At the r²SCAN+rVV10 level, MnSe (R-3m, no. 166) shows a hole effective mass (harmonic mean over directions) of 0.295 mₑ and a maximum site-projected spin moment of 4.347 Bohr magnetons.
At the PBEsol+D3 level, KPbF3 (Pm-3m) (remark: without LO-TO splitting) shows a highest-frequency Γ mode without LO–TO splitting of 270 1/cm.
At the rVV10 level, CoPt5Zn4 (P4/mmm) shows an element-resolved orbital moment for the most magnetic element of 0.102 Bohr magnetons, a Poisson's ratio (Voigt–Reuss–Hill average) of 0.335, a longitudinal sound velocity vl (polycrystalline) of 4.213 km/s, a transverse sound velocity vt of the polycrystalline aggregate of 2.098 km/s and a θD from elastic constants of 285.8 K.
At the HSE06 level, TmCuGe (P63mc) (-2.4% uniaxial strain along [11-20]) shows a net magnetization of 0.67 μ_B/atom.
At the GAM level, Ga4Ca3Si2 (C2/m, no. 12) (+2% [100] uniaxial strain, lateral dimensions fixed) shows an electronic DOS in a window of about ±0.2 eV centered on the Fermi energy of 0.319 states/eV per atom.
According to rev-vdW-DF2, VMo3S8 (P-6m2, no. 187) (biaxially strained by +0.75% in the (0001) plane) has an electronic DOS in a window of about ±0.4 eV centered on the Fermi energy of 0.173 states/eV per atom, a spin polarization around the Fermi energy of -17.42 %, a maximum site-projected spin moment of 0.668 Bohr magnetons, a strain energy of 1.487 meV/atom and a mean in-plane stress σ∥ (positive = tensile) of 1.912 GPa.
In experiments on GaMn3 (D0_22, I4/mmm) at ambient pressure, the ordered moment is 3.29 μB (for Mn, 2b site, total magnitude, tilted 21 deg from c-axis, neutron diffraction). At the GGA-PBEsol level, cubic Heusler GaMn3 (pressure: 3 GPa) shows an electronic DOS in a window of about ±0.2 eV centered on the Fermi energy of 1.090 states/eV per atom, an average electron speed at the Fermi level of 1.519 10⁵ m/s and a maximum site-projected spin moment of 2.413 Bohr magnetons.
According to MACE-MPA-0 (machine-learned potential), Zn2ScCaGe2 (P-3m1, no. 164) has a mean atomic volume of 19.9 Å³/atom.